{"compound": "Al(EtCp)I2 adsorbed on Al-terminated Ni2Al3(10-11)", "method": "detailed balance with unit sticking on rev-vdW-DF2", "remark": "this method missed its lab check on binding energies; an adsorbate's ring lies on the surface, and has nearly left its metal; some starts fell apart, so it may be short-lived", "log10 of the rate constant for desorption in s⁻¹ at 200 °C": -12.8, "log10 of the rate constant for desorption in s⁻¹ at 300 °C": -7.4, "log10 of the rate constant for desorption in s⁻¹ at 400 °C": -3.6}